Computed values

At the optB86b-vdW level, neutral interstitial tungsten (Wᵢ) in NbWSSe₃ (P3m1) (24-atom cell, chemical potentials of the pure elements) (remark: doubtful: it includes the strain energy of another functional's geometry) shows a ΔEf of 2.08 eV.

At the PET-OMat-S+D3(BJ) (machine-learned potential) level, a neutral nitrogen-site vacancy (V_{N}) (next to 3 Al and 1 In) in InAl₂N₃ (Cmc2₁) (24-atom cell, chemical potentials of the pure elements) shows a ΔEf of 3.87 eV.

At the PBEsol level, a neutral silicon-site vacancy (V_{Si}) (next to 2 Co, 2 Ni and 6 Si) in CoNi₃Si₈ (Pmmm) (24-atom cell, chemical potentials of the pure elements) shows a ΔEf of 1.98 eV.

According to PBE, a neutral germanium-on-selenium antisite defect (Ge_{Se}) (next to 3 Sb) in a sheet of GeSb₂Se₂Te₂ (28-atom cell, chemical potentials of the pure elements) (remark: doubtful: it includes the strain energy of another functional's geometry) has a ΔEf of 1.33 eV.

At the RPBE+D3 level, a neutral Se vacancy (next to 2 Bi and 4 Sb) in Bi2Sb2Se3Te3 (P1) (30-atom cell, from the pure elements) (remark: doubtful: it includes the strain energy of another functional's geometry) shows a ΔEf of 1.73 eV.

According to PBEsol, a neutral ruthenium-on-platinum antisite defect (Ru_{Pt}) (next to 7 Pt and 5 Ru) in Ru₃Pt₅ (C2/m) (24-atom supercell, Ru-rich conditions) has a ΔEf of -0.06 eV.

At the rev-vdW-DF2 level, a neutral tellurium-on-selenium antisite defect (Te_{Se}) in WMoSe₂Te₂ (P-6m2) (24-atom cell, chemical potentials of the pure elements) shows a ΔEf of 0.58 eV.

According to PET-OMat-S (machine-learned potential), a neutral nitrogen-site vacancy (V_{N}) (next to 2 In and 4 Sc) in YSc₆InN₈ (Cmmm) (32-atom cell, chemical potentials of the pure elements) has a ΔEf of 2.36 eV.

At the MACE-MPA-0 (machine-learned potential) level, a neutral zinc-site vacancy (V_{Zn}) (site 3 of 5) in Mg₂Zn₅O₇ (R3m) (42-atom cell, chemical potentials of the pure elements) shows a ΔEf of 4.69 eV.

At the r²SCAN level, neutral oxygen in an interstitial position (Oᵢ) in TaB (Fm-3m) (32-atom supercell, Ta-rich conditions) shows a ΔEf of 1.40 eV.

At the PBE+D3(BJ) level, a neutral Te vacancy in ZrTe2 (P-3m1) (27-atom cell, Zr-rich) shows a ΔEf of 1.53 eV.

At the PBEsol level, neutral lithium in an interstitial position (Liᵢ) in InGaZnO₄ (R3m) (28-atom cell, chemical potentials of the pure elements) shows a ΔEf of -0.10 eV.

At the PBEsol level, a neutral Ge-on-Si antisite (site 2 of 5) in Si5GeN8 (Pm) (42-atom cell, from the pure elements) (remark: doubtful: it includes the strain energy of another functional's geometry) shows a ΔEf of 2.74 eV.

According to PBEsol, a neutral titanium-site vacancy (V_{Ti}) in Ba₃TaTi₂O₉ (Cmmm) (30-atom cell, chemical potentials of the pure elements) has a ΔEf of 9.88 eV.

At the r²SCAN level, neutral interstitial aluminum (Alᵢ) in InAl₄P₃As₂ (Cm) (30-atom cell, chemical potentials of the pure elements) shows a ΔEf of 3.47 eV.

At the PBE level, a neutral sulfur-on-selenium antisite defect (S_{Se}) in ordered SnS₁.₂₅Se₀.₇₅ (R3m) (24-atom cell, chemical potentials of the pure elements) shows a ΔEf of -0.05 eV.

According to TPSS, a neutral nitrogen-site vacancy (V_{N}) in Be₂YN₂Br (P-6m2) (24-atom cell, chemical potentials of the pure elements) (remark: doubtful: it includes the strain energy of another functional's geometry) has a ΔEf of 2.86 eV.

At the PET-MAD-S 1.6 (machine-learned potential) level, a neutral tungsten-site vacancy (V_{W}) in NbWSe₃Te (P3m1) (24-atom cell, chemical potentials of the pure elements) (remark: doubtful: it includes the strain energy of another functional's geometry) shows a ΔEf of 3.94 eV.

At the PBEsol level, neutral interstitial silicon (Siᵢ) in Pd₂Si (I4/mmm) (+1.5% biaxial (001) strain, 24-atom supercell, Si-rich conditions) shows a ΔEf of 1.01 eV.

According to RPBE, neutral fluorine in an interstitial position (Fᵢ) in ordered Ge₀.₇₅Si₀.₂₅O₂ (P2) (24-atom cell, chemical potentials of the pure elements) (remark: doubtful: it includes the strain energy of another functional's geometry) has a ΔEf of 4.22 eV.

According to MACE-MPA-0 (machine-learned potential), a neutral selenium-on-sulfur antisite defect (Se_{S}) (site 2 of 3) in Cd₆S₃Se₂Te (P3m1) (36-atom cell, chemical potentials of the pure elements) has a ΔEf of -0.07 eV.

According to PBE, neutral interstitial germanium (Geᵢ) in ScInSiGeO₇ (P1) (33-atom cell, chemical potentials of the pure elements) (remark: doubtful: it includes the strain energy of another functional's geometry) has a ΔEf of 4.02 eV.

At the PBE level, a neutral Ta-on-Nb antisite in TaNb2CN2 (Immm) (30-atom cell, from the pure elements) (remark: doubtful: the cells may differ in a second way, such as a distortion that only some of them made, so their differences needn't come from the stated change) shows a ΔEf of 0.09 eV.

At the PW91 level, neutral copper in an interstitial position (Cuᵢ) in MgPbSeTe (R3m) (28-atom cell, chemical potentials of the pure elements) (remark: doubtful: it includes the strain energy of another functional's geometry) shows a ΔEf of 1.26 eV.

According to SevenNet-0 (machine-learned potential), a neutral gold-on-manganese antisite defect (Au_{Mn}) in MnFeAuAl (F-43m) (32-atom cell, chemical potentials of the pure elements) has a ΔEf of 0.35 eV.

According to PBEsol, a neutral oxygen-site vacancy (V_{O}) (site 2 of 4) in mullite-type Bi₂Al₄O₉ (30-atom cell, chemical potentials of the pure elements) (remark: doubtful: it includes the strain energy of another functional's geometry) has a ΔEf of 6.56 eV.

According to PBE, a neutral tellurium-site vacancy (V_{Te}) (site 4 of 4) in ordered W₀.₂₅Mo₀.₇₅Te₂ (P-6m2) (36-atom cell, chemical potentials of the pure elements) (remark: doubtful: it includes the strain energy of another functional's geometry) has a ΔEf of 1.98 eV.

At the MACE-MPA-0+D3(BJ) (machine-learned potential) level, a neutral Se vacancy (site 1 of 3) in Mo4S4Se3Te (P3m1) (36-atom cell, from the pure elements) shows a ΔEf of 2.70 eV.

According to LDA, a neutral molybdenum-on-tungsten antisite defect (Mo_{W}) in ordered W₀.₅Mo₀.₅Se₂ (P-6m2) (24-atom cell, chemical potentials of the pure elements) has a ΔEf of -0.49 eV.

According to PET-OMat-S (machine-learned potential), a neutral tantalum-site vacancy (V_{Ta}) in ordered Ta₀.₂₅Nb₀.₇₅C (P-6m2) (32-atom cell, chemical potentials of the pure elements) has a ΔEf of 4.17 eV.

At the PBEsol level, a neutral cobalt-site vacancy (V_{Co}) (site 2 of 2) in Co₃NiSi₈ (Cmmm) (24-atom cell, chemical potentials of the pure elements) shows a ΔEf of 2.84 eV.

According to PET-OMat-S (machine-learned potential), a neutral tin-on-silicon antisite defect (Sn_{Si}) (site 2 of 2) in SnGe₃Si₂N₈ (Pm) (42-atom cell, chemical potentials of the pure elements) has a ΔEf of 3.69 eV.